Computed values

formula	space group	system	theory	remark	result
Y4Zr3O12	No. 2	Y vacancy, site 2i at 0.3 0.13 0.61	HSE06	further charges may be stable	transition level (3+/+) above Ev 0.92 eV; transition level (3+/+) below Ec 4.90 eV; donor level (+/0) above Ev 1.46 eV; donor level (+/0) below Ec 4.36 eV; acceptor level (0/−) above Ev 1.58 eV; acceptor level (0/−) below Ec 4.24 eV
MgBe2S3	No. 9	H interstitial	r2SCAN with HSE06 band edges	-	transition level (+/−) above Ev 2.28 eV; transition level (+/−) below Ec 1.84 eV
zinc-blende SiGe	No. 216	O interstitial complexed with the Si vacancy, an ordered alloy	r2SCAN	v_Si–O_i(0) can rearrange into a lower defect; v_Si–O_i(-1) can rearrange into a lower defect	acceptor level (0/−) above Ev 0.33 eV
Ca4Al2Si2O11	No. 5	Al vacancy	r2SCAN with HSE06 band edges	further charges may be stable	double donor level (2+/+) above Ev 0.47 eV; double donor level (2+/+) below Ec 6.10 eV; triple acceptor level (2−/3−) above Ev 2.30 eV; triple acceptor level (2−/3−) below Ec 4.27 eV
Zn2Ge2As3P	C2	Li on Zn's site	HSE06	-	acceptor level (0/−) above Ev 0.02 eV; acceptor level (0/−) below Ec 1.33 eV
HgBeS2	No. 33	native S interstitial	r2SCAN with HSE06 band edges	-	double donor level (2+/+) above Ev 0.78 eV; double donor level (2+/+) below Ec 1.80 eV; donor level (+/0) above Ev 0.80 eV; donor level (+/0) below Ec 1.78 eV
GaN	-	F interstitial complexed with an As atom occupying a N lattice site	r2SCAN	the host may rearrange around As_N–F_i(+1); As_N–F_i can rearrange into a lower defect	transition level (+/−) above Ev 0.95 eV
Sb2Te2S	R-3m	F on S's site	HSE06	-	donor level (+/0) above Ev 0.46 eV; donor level (+/0) below Ec 0.00 eV
HgCd7Te8	No. 216	Te vacancy, site 16e at 0.87 0.87 0.87	DD-RSH-CAM	further charges may be stable	transition level (2+/0) above Ev 0.85 eV; transition level (2+/0) below Ec 0.79 eV
Mg4ZrN4	No. 2	Co atom occupying a Zr lattice site	r2SCAN with HSE06 band edges	-	acceptor level (0/−) above Ev 1.64 eV; acceptor level (0/−) below Ec 0.77 eV
CaLaAgTe3	No. 11	La on the Ca site	r2SCAN+rVV10 with HSE06 band edges	-	donor level (+/0) above Ev 1.23 eV; donor level (+/0) below Ec 0.02 eV
YPS4	No. 142	Ca atom occupying an Y lattice site, site 8a at 0 0.25 0.38	r2SCAN with HSE06 band edges	-	acceptor level (0/−) above Ev 0.62 eV; acceptor level (0/−) below Ec 2.59 eV
Ruddlesden-Popper Ba2ZrO4	-	O vacancy, site 4e at 0 0 0.16	DD-RSH-CAM	further charges may be stable	double donor level (2+/+) above Ev 3.75 eV; double donor level (2+/+) below Ec 2.18 eV; donor level (+/0) above Ev 4.93 eV; donor level (+/0) below Ec 1.01 eV
BaCu6Ge2S8	Pbcm	F on S's site, site 4d at 0.42 0.77 0.25	HSE06	-	transition level (+/−) above Ev 1.12 eV; transition level (+/−) below Ec 0.97 eV
norsethite BaMg(CO3)2	No. 167	Li atom occupying a Mg lattice site	r2SCAN with HSE06 band edges	further charges may be stable	acceptor level (0/−) above Ev 1.31 eV; acceptor level (0/−) below Ec 4.96 eV
KBi2CuS4	Cmc21	Cu vacancy	r2SCAN with HSE06 band edges	further charges may be stable	acceptor level (0/−) above Ev 0.17 eV; acceptor level (0/−) below Ec 1.33 eV